Simulation summary

compound & symmetry & method & V/N [Å³/atom] \\
\hline
MgCr$_{3}$(SO$_{4}$)$_{3}$(SeO$_{4}$)$_{3}$ & P1, #1 & r²SCAN+U & 13.2 \\